Q: What does MVS give for Se replacing N (Se_N) in CaCo2B2N (I4/mmm) (1 in 5)?
A: The electronic DOS in a window of about ±0.4 eV centered on the Fermi energy is 0.520 states/eV per atom, the spin polarisation near the Fermi level is -58.82 %, the total spin magnetic moment of the cell is 3.131 μB and the maximum site-projected spin moment is 0.967 μB.

Q: What does HSE12s give for Mn2FePtPd8 intermetallic (Cm)?
A: The electronic DOS in a window of about ±0.4 eV centered on the Fermi energy is 0.436 states/eV per atom, the spin polarisation near the Fermi level is -51.19 % and the maximum site-projected spin moment is 4.528 μB.